Compound; Case; Theory; Remark; Lower limit of log10 of the uptake rate on Pt(111) over that on SiO2 (150 °C); Lower limit of log10 of the uptake rate on Pt(111) over that on SiO2 (250 °C); Lower limit of log10 of the uptake rate on Pt(111) over that on SiO2 (350 °C); Upper limit of log10 of the uptake rate on Pt(111) over that on SiO2 (150 °C); Upper limit of log10 of the uptake rate on Pt(111) over that on SiO2 (250 °C); Upper limit of log10 of the uptake rate on Pt(111) over that on SiO2 (350 °C)
bare Pt(111) versus amorphous SiO2 with 4.1 OH per nm²; initial uptake of Mo(C6H6)2 with no inhibitor, precursor at 10 Pa; transition-state theory on optB88-vdW//r2SCAN+rVV10 (no better than guessing on published processes); "r2SCAN+rVV10 missed its lab check on sticking probabilities; first steps on ideal surfaces, not a film's selectivity; one patch of a glass that a learned potential made; the limits are for a further step that takes 1 s or no time; the slab has a lower form; this approach missed its lab check on selectivity; uptake on Pt(111) may be too high; uptake on SiO2 may be too low"; 0.0; 0.5; 1.0; 3.4; 6.2; 8.1